DFT results

sodium and indium co-doped ZnO, rocksalt phase, at 4.17% and 4.17% of the cation sites, respectively, zero pressure, one Zn44Na2In2O48 SQS by DFT (PBEsol) (remark: the same calculation in r2SCAN+rVV10 missed its lab check) → energy relative to the wurtzite phase 178.0 meV per formula unit
diffusion of the pair of substitutional In and a vacancy on Al sites along the Σ5 (310)[001] symmetric tilt grain boundary in L12 Al3Sc by DFT (PBEsol) (remark: not checked against measurements) → segregation energy from the same defect in bulk Al3Sc (negative if bound) -1.32 eV
amorphous La2Si2O7, reaction La-O + H2 → La-H + H-O of one molecule with one La-O bond, at one 2.53 Å bond picked as typical, with the attacked La bonded to 8 O, and the leaving O to 4 La at angles of 93°, 103° and 111° to the bond, in the product by r²SCAN+rVV10 (remark: a learned potential made the glass; other bonds change too) → distance from the attacked La to the leaving O 3.05 Å, distance from the attacked La to the molecule's attacking H 2.18 Å, distance from the molecule's attacking H to the transferred H 3.27 Å, distance from the leaving O to the transferred H 1.03 Å
bare (111)-oriented gold surface, ordered monolayer of the phosphonic acid C18H39O3P (R-PO(OH)2 → RPO3* + H2, R = octadecyl) by optB88-vdW on rev-vdW-DF2 geometries (remark: this kind of calculation missed its lab check; without the herringbone reconstruction) → packing density with the lowest energy per molecule (out of 3.43, 3.92 and 4.58) 4.58 molecules/nm²
an extra F atom in amorphous W64B20N16, in one cell, at the most stable site, with nearby atoms W 2.10, W 2.38, W 2.39 Å away, without zero-point energy by r2SCAN meta-GGA (remark: not checked against measurements; a cell of the glass isn't fully settled; a most stable site has a host atom moved to another place, and a lower one may have been missed; a learned potential made the glass) → solution energy at the most stable site (per atom, from F2 gas) -2.22 eV
Si, Cr-In pair (Cr_i–In_Si), spin state with total moment 4 μB for defect charge +1 and 5 μB for defect charge 0 by r2SCAN meta-GGA (remark: such values missed their lab check) → emission width at 0 K (electron capture at charge +1) 0.08 eV, emission width at 0 K (hole capture at charge 0) 0.07 eV
antiparallel bilayer of H-WTe2 on PtS2 in AbC AcA stacking, registry given bottom first, anions in caps, strained to a shared lattice constant a by optB86b-vdW (remark: not checked against measurements; sensitive to the choice of valence shells) → interlayer spacing between the facing atomic planes 3.017 Å
the reaction AlH2(dmap)* → AlH2* + dmap* on Al-terminated Ni2Al3(10-11), dmap: 1-dimethylamino-2-propoxide by harmonic transition-state theory on r²SCAN+rVV10//rev-vdW-DF2 (remark: the same calculation in rev-vdW-DF2 missed its lab check on barriers; the surface itself rearranges; the barrier may be too low, as DFT didn't follow the whole path; DFT didn't follow the whole path) → log10 of the forward rate constant in s⁻¹ (200 °C) -4.2, log10 of the forward rate constant in s⁻¹ (300 °C) -1.2, log10 of the forward rate constant in s⁻¹ (400 °C) 1.0, log10 of the backward rate constant in s⁻¹ (300 °C, per site at unit coverages) 1.2, log10 of the reaction probability per collision from the gas (300 °C) 0.0
Mo at the Σ3 (112)[1-10] symmetric tilt grain boundary in fcc Ir, substituting for Ir, 5.52 solute atoms per nm² by PBEsol + Landauer transport (remark: the same calculation in r2SCAN missed its lab check on pure metals' clean boundaries; the solute hardly binds there; the solute's site lies off the boundary plane; may not be converged) → specific resistance added to the clean boundary's 0.2 fΩ m², specific resistance 0.762 fΩ m², mean electron reflection probability 60.6 %, Landauer conductance per area 0.7944 ×10¹⁵ S/m²
a Ge dangling bond (backed by three O) near the interface of nitrided GeO2 on Ge(001), 5.1 Å into the amorphous GeO2 from interface 1, total charge 0, reaction: Ge• + HCl → Ge-Cl + H by HSE06 hybrid DFT (remark: one path at one site in one model; the released atom ends up bonded, not free; not checked against measurements) → forward barrier 0.91 eV, reverse barrier 1.19 eV, reaction energy (final less initial state) -0.28 eV
clean (-111) facet of monoclinic HfO2, reaction WF6 → WF5* + F* (dissociative adsorption), 1.31 nm² slab cell by ωB97M-V//r²SCAN+rVV10 (remark: r2SCAN+rVV10 missed its lab check on barriers) → activation barrier (from the adsorbed state) 0.28 eV, transition-state energy (relative to the separated reactants) -2.50 eV, reverse barrier 0.31 eV
NbSi2 (P6222), Ag migration by the vacancy mechanism, on Si's site, paired with a vacancy of Si, rich limits set by the pure elements or spontaneous vacancies, ignoring other compounds by PBEsol on r²SCAN geometries (remark: the same calculation in r2SCAN missed its lab check; diffusion in real samples may be far faster) → activation energy of diffusion with equilibrium vacancies (Nb-rich) 2.52 eV, activation energy of diffusion with equilibrium vacancies (Si-rich) 3.51 eV
amorphous SiO2 (4.1 OH/nm²), etch step (*O)2SiF2 + HF(g) + NH3(g) → (*O)SiF3 + *OH + NH3(g) (HF breaking the Si-O back bond, with NH3 as the proton's relay), one Si at the site coordinated before the step to F at 1.58 and 1.58 Å and O at 1.59 and 1.61 Å, 1.45 nm² simulation cell by rev-vdW-DF2//r²SCAN+rVV10 (remark: r2SCAN+rVV10 missed its lab check on barriers; a barrierless path may exist; a better way to the gas may need less; a higher saddle may lie on the way; one patch of a glass that a learned potential made; one site of one small amorphous model; the reference surface relaxed to a lower form; the saddle covers only a later part of the step; the surface is metastable, as it has a lower form) → overall barrier (largest rise from any state to a later one, desorption included) 1.56 eV
surface reaction H2(a) → 2 H(a) on ruthenium (10-15) precovered with 2.4 ethylbenzene (PhEt) molecules per square nanometre, 1.69 nm² cell, PhEt: ethylbenzene by r²SCAN+rVV10//rev-vdW-DF2 (remark: the same calculation in rev-vdW-DF2 missed its lab check on clean surfaces' barriers; an adsorbed state may be short-lived; it may split as it lands; getting through the layer probably has a higher barrier; no saddle, as the path falls straight to the products) → energy of the proposed path's top above the adsorbed reactant 0.02 eV
O vacancy with added H near the Al2O3/As-terminated GaAs(001) interface, interface 1 (upper GaAs(001), As-terminated, against Al2O3) + 1.8 Å into a-Al2O3 by HISS (remark: one site in one model; shallow levels aren't counted) → stable charge with the Fermi level at the VBM of GaAs 1 e, stable charge with the Fermi level at the CBM of GaAs -1 e
alpha-Al2O3 (R-3c, no. 167), Ag in an interstitial position (Ag_i), charge +2, spin 1/2, about Ci symmetry, nucleus: Al with 6 O at 1.82 to 1.99 Å, 3.71 Å from the atom with the most spin, mean of 2 alike by PBEsol on HSE06 geometries (remark: the isotropic part lacks core polarization) → isotropic ²⁷Al hyperfine coupling a 3.53 MHz, axial ²⁷Al hyperfine coupling b (A∥ = a + 2b) 0.98 MHz